Calculated properties

A Mg-for-C substitution in 4H-silicon carbide (4H polytype, quasi-cubic (k) C site, neutral, Mg relaxed off the site, like an interstitial beside a vacancy, 1e20 defects/cm³) was studied in r²SCAN + T-matrix and Boltzmann transport (remark: this method missed its lab check), where its κ_lat perpendicular to c at room temperature equals 171 W/m·K and its lattice thermal conductivity along the c axis at room temperature equals 154 W/m·K. An Ir-for-Al substitution in w-aluminum nitride (charge +2, no free-carrier scattering, averaged over directions) was studied in PBEsol (partly with r²SCAN force constants) + T-matrix and Boltzmann transport (remark: the same calculation in r2SCAN missed its lab check on dopants that give free carriers; the defect's scattering is probably a little low; from a small supercell, whose images affect the defect strongly), where its κ_L at room temperature with 1 × 10¹⁷ defects/cm³ equals 309 W/m·K, its phonon heat conductivity for 1 × 10¹⁸ defects per cubic centimetre at room temperature equals 287 W/m·K, its κ_lat(300 K) at a defect concentration of 1×10¹⁹ cm⁻³ equals 214 W/m·K, its κ_L at room temperature with 1 × 10²⁰ defects/cm³ equals 89.4 W/m·K and its lattice thermal conductivity (LTC) with 1 × 10^21 defects/cm^3 at room temperature equals 21.1 W/m·K. Within PBEsol (partly with r²SCAN force constants) + T-matrix and Boltzmann transport, a N-for-O substitution in β-gallium oxide (space group C2/m) (threefold (two tetrahedral Ga neighbors) O site, charge +1, N relaxed off the site, no free-carrier scattering, averaged over directions) (remark: the same calculation in r2SCAN missed its lab check on dopants that give free carriers; the defect's scattering is probably a little low) is found to have a κ_L at room temperature with 1 × 10¹⁷ defects/cm³ of 17.0 W/m·K, a phonon heat conductivity for 1 × 10¹⁸ defects per cubic centimetre at room temperature of 16.9 W/m·K, a κ_lat(300 K) at a defect concentration of 1×10¹⁹ cm⁻³ of 16.7 W/m·K, a κ_L at room temperature with 1 × 10²⁰ defects/cm³ of 15.2 W/m·K and a lattice thermal conductivity (LTC) with 1 × 10^21 defects/cm^3 at room temperature of 10.2 W/m·K. Within HSE06 (partly with r²SCAN force constants) + T-matrix and Boltzmann transport, a F-for-O substitution in alpha-alumina (space group R-3c) (charge -1, F relaxed off the site, like an interstitial beside a vacancy, no free-carrier scattering, 1e20 defects/cm³) (remark: the same calculation in r2SCAN missed its lab check on dopants that give free carriers; the defect's scattering is probably a little low) is found to have a κ_lat perpendicular to c at room temperature of 24.7 W/m·K and a lattice thermal conductivity along the c axis at room temperature of 25.7 W/m·K. An In substitutional in diamond (carbon) (charge +1, 2 unpaired electrons, no free-carrier scattering, 1e20 defects/cm³) was studied in r²SCAN + T-matrix and Boltzmann transport (remark: this method missed its lab check on dopants that give free carriers; leaves out scattering by the defect's spin or reorientation; rough, as its spin state depends on the k-points), where its LTC at room temperature with a 20 nm boundary MFP equals 57.2 W/m·K, its LTC at room temperature with a 100 nm boundary MFP equals 135 W/m·K and its LTC at room temperature with a 1000 nm boundary MFP equals 218 W/m·K. A Mo-for-Ga substitution in ZB gallium arsenide (charge -1, no free-carrier scattering, 1e20 defects/cm³) was studied in r²SCAN + T-matrix and Boltzmann transport (remark: this method missed its lab check on dopants that give free carriers; the change in the bonds probably reaches beyond the atoms calculated), where its lattice thermal conductivity at room temperature with defect scattering from the mass difference only equals 39.8 W/m·K. Within HSE06 (partly with r²SCAN force constants) + T-matrix and Boltzmann transport, a Be-for-Ga substitution in alpha-gallium nitride (charge -1, no free-carrier scattering, 1e20 defects/cm³, averaged over directions) (remark: the same calculation in r2SCAN missed its lab check on dopants that give free carriers) is found to have a lattice thermal conductivity at room temperature with defect scattering from the mass difference only of 168 W/m·K. A C-for-In substitution in zinc blende indium phosphide (neutral, 1 unpaired electron, C relaxed off the site) was studied in HSE06 (partly with r²SCAN force constants) + T-matrix and Boltzmann transport (remark: the same calculation in r2SCAN missed its lab check; leaves out scattering by the defect's spin or reorientation), where its κ_L at room temperature with 1 × 10¹⁷ defects/cm³ equals 71.3 W/m·K, its phonon heat conductivity for 1 × 10¹⁸ defects per cubic centimetre at room temperature equals 68.2 W/m·K, its κ_lat(300 K) at a defect concentration of 1×10¹⁹ cm⁻³ equals 51.1 W/m·K, its κ_L at room temperature with 1 × 10²⁰ defects/cm³ equals 23.4 W/m·K and its lattice thermal conductivity (LTC) with 1 × 10^21 defects/cm^3 at room temperature equals 9.48 W/m·K.